First-principles data

Crystal  Symmetry  Method  Permittivity at 633 nm (ε1)  Permittivity at 633 nm (ε2)
ScZr4P5  I4/mmm  r2SCAN  1.7  7.9
Hf2Ru3Zr  P-3m1  r2SCAN  6.6  24
Pd3Pt  Cmmm  r2SCAN  -19  19
BiIn5Mg4  Pmmm  r2SCAN  -36  23
Au5Cu4Pt4  I4/m  r2SCAN  -11  19
LaMg6Zn2  P4/mmm  r2SCAN  -17  25
IrZn3Zr4  Pmmm  r2SCAN  -1.2  26
HInTi3  Pm-3m  r2SCAN  -1.7  21
HfNTi  P3m1  r2SCAN  3.5  17
LiY6Al5  Cmmm  r2SCAN  0.47  28
Al2CuMo  Cmmm  r2SCAN  0.14  21
S4SrY3  Cmmm  r2SCAN  -4.2  1.3